Computed values

GGA-PBE predicts that AsIn2P (space group P3m1, trigonal) has a lattice parameter a of 4.277 Å and a c of 7.038 Å. LDA predicts that Al3IrRh2 (space group Cmmm, orthorhombic) has a lattice parameter a of 4.192 Å, a length of lattice vector b of 12.56 Å and a c of 2.960 Å. GGA-PBE gives NbWCN (space group P3m1) a lattice parameter a of 2.963 Å and a c of 5.573 Å. GGA-PBE gives Ga substituting for Si in GeSiC (space group C2/m) (12.5% Ga) a lattice parameter a of 11.52 Å, a length of lattice vector b of 3.366 Å, a c of 5.054 Å, an average distance from the dopant atom to the nearest neighboring atom of 2.051 Å and a volumetric strain based on volume per atom of 0.381 %. GGA-PBE gives C2SiTi (space group P3m1, trigonal) a lattice parameter a of 3.249 Å, a c of 5.158 Å, a theoretical density of 3.521 g/cm^3, a mean distance to the closest neighbouring atom of 1.926 Å and a minimum interatomic distance of 1.889 Å. r²SCAN gives GeSi7 (space group Cm, monoclinic) a lattice parameter a of 12.82 Å, a length of lattice vector b of 3.869 Å, a c of 6.696 Å and a lattice angle β of the conventional cell of 100.0 degrees. GGA-PBEsol predicts that zincite (zinc(II) oxide) has a lattice parameter a of 3.231 Å, a c of 5.215 Å, a theoretical density of 5.731 g/cm^3, a mean distance to the closest neighbouring atom of 1.969 Å and an average distance from O to its 4 nearest neighbors of 1.971 Å. Experimentally, it has a = 3.249 Å and a density of 5.606 g/cm³ (bulk). GGA-PBE gives AlAsInSb (space group R3m, rhombohedral) a lattice parameter a of 4.395 Å and a c of 21.42 Å.